{"formula": "surface-hydroxylated α-Al2O3(0001) with bridge-bonded OH at an areal density of 15.3 nm⁻²", "case": "band of the symmetric Si-C stretch of CH3 bonded to Si (one mode per cell) at the reacting site before the step O-SiMe3* + ZnEt2 → O-ZnEt* + SiMe3Et (earlier: SiMe3(NMe2) binds at O-H and loses NMe2 as HNMe2), 1.4 nm² cell", "xc": "r2SCAN+rVV10", "remark": "such values missed their lab check in r2SCAN+rVV10", "harmonic vibrational wavenumber ν̃ [1/cm]": 638}
{"formula": "gallium nitride", "case": "substitutional phosphorus on the nitrogen site next to substitutional manganese on the gallium site (P_N–Mn_Ga), charge 0, C3v symmetry, local vibrational mode: the 2nd highest of 2, 2-fold degenerate, in a phonon gap", "xc": "r²SCAN", "remark": "its lab check passed, but had no case like this", "ω_harm [1/cm]": 444}
{"formula": "hydroxylated (001)-oriented monoclinic ZrO2 surface with 7.5 × 10¹⁴ bridging OH/cm²", "case": "band of the bend of OH bonded to two Zr (the 3rd highest in wavenumber of 3 such; 3 modes per cell) at the reacting site before the step O-H* + MoO2Cl2 → O-MoO2Cl* + HCl, 1.1 nm² cell", "xc": "rev-vdW-DF2", "remark": "such values missed their lab check in r2SCAN+rVV10; less sure, as it couples to atoms that were held", "harmonic freq. (intensity-weighted avg.) [1/cm]": 566}
{"formula": "bare Ru(0001)", "case": "band of the antisymmetric C-H stretch of CH3 bonded to N (2 modes per cell) at the reacting site before the step NMe2* → MeN=CH2* + H* (earlier: NMe2 is adsorbed alone), 1.0 nm² cell", "xc": "rev-vdW-DF2", "remark": "such values missed their lab check in r2SCAN+rVV10", "harmonic freq. (intensity-weighted avg.) [1/cm]": 2950}
{"formula": "OH-terminated amorphous InGaZnO4 (6.9 OH nm⁻²)", "case": "band of the O-H stretch of hydrogen-bonded OH bonded to two Zn (one mode per cell) at the reacting site before the step O-H* + O-WF5* → (O)2WF4* + HF (earlier: WF6 binds at O-H and loses F as HF), 1.2 nm² cell", "xc": "rev-vdW-DF2", "remark": "such values missed their lab check in r2SCAN+rVV10; one small patch, and a learned potential made the glass", "harmonic vibrational wavenumber ν̃ [1/cm]": 3553}
{"formula": "uncovered (111) face of rhodium", "case": "band of the umbrella of CH3 bonded to two Rh (one mode per cell) at the reacting site before the step Me* + H* → CH4 (earlier: CH4 dissociates at a bond to H), 1.0 nm² cell", "xc": "r2SCAN+rVV10", "remark": "such values missed their lab check in r2SCAN+rVV10", "harmonic vibrational wavenumber ν̃ [1/cm]": 1288, "harmonic band position after H → D exchange [1/cm]": 963}
{"formula": "uncovered (111) face of iridium", "case": "band of the symmetric C-H stretch of CH3 bonded to Ir (one mode per cell) at the reacting site after the step GaMe3 → GaMe2* + Me*, 1.0 nm² cell", "xc": "PBEsol", "remark": "such values missed their lab check in r2SCAN+rVV10; the product may have lower forms", "harmonic vibrational wavenumber ν̃ [1/cm]": 2921}
{"formula": "zircon (ZrSiO4)", "case": "hydrogen in an interstitial position next to substitutional fluorine on the oxygen site (H_i–F_O), charge 0, C1 symmetry, local vibrational mode: the highest of 4, mainly a stretch of Si-H", "xc": "RPBE at r2SCAN's lattice", "ω_harm [1/cm]": 2283}